DFT results

Crystal	Space group	System	Method	Result
Ca<sub>2</sub>IrRhZn<sub>4</sub>	Amm2	-	DFT (r2SCAN)	heat of formation -0.4 eV per atom
C<sub>6</sub>Ge<sub>2</sub>Nb<sub>3</sub>Si<sub>5</sub>	P3m1	-	r2SCAN+rVV10	cell volume per atom 13 Å^3/atom
Ga<sub>3</sub>In<sub>5</sub>SSe<sub>7</sub>	P3m1	-	HSE06+D3	cell volume per atom 28 Å^3/atom
Hf3Cr2In3	Immm	spins ferromagnetic	hybrid DFT (HSE06)	density of electronic states g(E) within roughly 0.4 eV on either side of the Fermi level 0.500 states/eV per atom; spin polarisation near the Fermi level -38.05 %; maximum local spin moment 3.043 μB
BiPbPd<sub>6</sub>	Cmmm	Cmmm order	MACE-MPA-0 (machine-learned potential)	cell volume per atom 18 Å^3/atom
Ba<sub>3</sub>FeO<sub>9</sub>Ta<sub>2</sub>	P-3m1	+3% biaxial strain in the (0001) plane	hybrid DFT (HSE06)	maximum local spin moment 3.707 μB
FeMnNi<sub>3</sub>	Cmcm	-	PET-OMat-S (machine-learned potential)	bulk modulus B 152 GPa
AgAlY	Pnma	-	DFT (LDA)	calculated bandgap 0.0 eV